DFT results

r²SCAN+D3(BJ) predicts that AuClF [C2/c, no. 15] has a density of states N(E) averaged over approximately EF ± 0.4 eV of 0.381 states/eV per atom and an enthalpy of mixing ΔH_mix from the Cmce end members AuF2 and AuCl2 of -3.408 meV/atom.
optPBE-vdW gives L12 MnNi3 [Pm-3m] a density of states N(E) averaged over approximately EF ± 0.4 eV of 1.158 states/eV per atom, a near-EF spin polarization of 10.27 % and a largest single-site spin moment (m_max) of 3.187 Bohr magnetons. As measured, it has an ordered moment of 3.18 μB (powder, for Mn, ordered, W = 0.905, neutron diffraction).
GGA-PBEsol gives the Mn_Fe defect in Cr3Fe3GeAs2 [P31m, no. 157] (site fraction 1/9) (remark: doubtful) a density of states N(E) averaged over approximately EF ± 0.4 eV of 0.958 states/eV per atom, a near-EF spin polarization of 26.44 %, a cell spin magnetic moment of 14.14 Bohr magnetons and a largest single-site spin moment (m_max) of 2.003 Bohr magnetons.
DFT-LDA gives the Nb_Mo defect in α-MoB2 [P6/mmm, no. 191] (with 12.5% niobium) a density of states N(E) averaged over approximately EF ± 0.4 eV of 0.481 states/eV per atom.
mTASK predicts that the neutral V_Pd defect (site 3 of 3) in Ba2ScPd4Sn3 [P-4m2, no. 115] (30-atom host supercell) has a density of states N(E) averaged over approximately EF ± 0.4 eV of 0.534 states/eV per atom.
DFT-LDA gives the Pt_Cu defect (site 3 of 4) in NiCu3 [R-3m, no. 166] (with 16.7% platinum) a density of states N(E) averaged over approximately EF ± 0.4 eV of 0.764 states/eV per atom.
DFT-LDA gives 1T-TaS2 [P-3m1] a density of states N(E) averaged over approximately EF ± 0.4 eV of 0.475 states/eV per atom.
GGA-PBEsol gives the In_Rh defect in Ti2Rh [I4/mmm, no. 139] (with 20% indium) a density of states N(E) averaged over approximately EF ± 0.4 eV of 0.703 states/eV per atom.
GGA-PBEsol predicts that Li substituting for Ni (site 3 of 3) in Fe4Pt2Pd5Ni5 [Cm] (10% Li) has a density of states N(E) averaged over approximately EF ± 0.4 eV of 0.913 states/eV per atom, a near-EF spin polarization of -56.55 %, a cell spin magnetic moment of 36.06 Bohr magnetons and a largest single-site spin moment (m_max) of 3.169 Bohr magnetons.
r²SCAN+rVV10 gives a neutral S vacancy (next to 1 Nb and 2 Zr) in Zr3NbS8 [R-3m] (24-atom cell) (remark: doubtful: the cell, or its vacuum, may be too small for this result) a density of states N(E) averaged over approximately EF ± 0.4 eV of 0.399 states/eV per atom.
r²SCAN predicts that Zr6C3O2 [C2/m] has a density of states N(E) averaged over approximately EF ± 0.4 eV of 0.291 states/eV per atom.
GGA-PBEsol predicts that ZrAu4 [I4/mmm, no. 139] (remark: doubtful: a reported test of magnetic order or of stability may not show what is said of it) has a density of states N(E) averaged over approximately EF ± 0.4 eV of 0.477 states/eV per atom, a polycrystalline shear modulus in the Voigt-Reuss-Hill approximation of 27.08 GPa and a Hill-averaged Young's modulus of 77.00 GPa.
DFT-LDA predicts that ScSe5 [Cmcm] has a density of states N(E) averaged over approximately EF ± 0.4 eV of 0.408 states/eV per atom.
TM gives the Lu_Y defect in Y2Pt9Sb [P4/mmm, no. 123] (site fraction 1/4) a density of states N(E) averaged over approximately EF ± 0.4 eV of 0.508 states/eV per atom.
rVV10 gives the neutral V_Se defect (site 5 of 6) in TaMo3Se6Te2 [P1, no. 1] (24-atom host supercell) a density of states N(E) averaged over approximately EF ± 0.4 eV of 0.192 states/eV per atom.
GGA-PBEsol predicts that the I_Se defect (next to 4 Cu) in ordered Cu2Te0.5Se2.5 [Pmmn, no. 59] (site fraction 1/20) has a density of states N(E) averaged over approximately EF ± 0.4 eV of 0.554 states/eV per atom.
r²SCAN+SOC gives NbMo5 [C2/m, no. 12] a density of states N(E) averaged over approximately EF ± 0.4 eV of 0.542 states/eV per atom.
r²SCAN+SOC predicts that LaRh4Ge2 [P42/mnm] has a density of states N(E) averaged over approximately EF ± 0.4 eV of 0.648 states/eV per atom.
r²SCAN predicts that La14YAl [P4/mmm] has a density of states N(E) averaged over approximately EF ± 0.4 eV of 1.439 states/eV per atom.
WC gives RuNi6Zn [P4/mmm, no. 123] a density of states N(E) averaged over approximately EF ± 0.4 eV of 1.393 states/eV per atom.
GGA-PBEsol predicts that the P_C defect (site 2 of 6) in HfNb7C6Si2 [P3m1, no. 156] (with 16.7% phosphorus) has a density of states N(E) averaged over approximately EF ± 0.4 eV of 0.427 states/eV per atom.
vdW-DF-cx predicts that a neutral Ir vacancy (site 3 of 4) in ZrTa3Ir4Si4 [Pm] (24-atom cell) has a density of states N(E) averaged over approximately EF ± 0.4 eV of 0.444 states/eV per atom.
r²SCAN+rVV10 predicts that the Ag_Ir defect (next to 7 Ir and 5 Ti) in TiIr2 [C2/m, no. 12] (site fraction 1/24) has a density of states N(E) averaged over approximately EF ± 0.4 eV of 0.567 states/eV per atom.
OFR2 gives the S_N defect (site 1 of 3) in ZrNb2N3 [P-6m2, no. 187] (site fraction 1/24) a density of states N(E) averaged over approximately EF ± 0.4 eV of 0.314 states/eV per atom.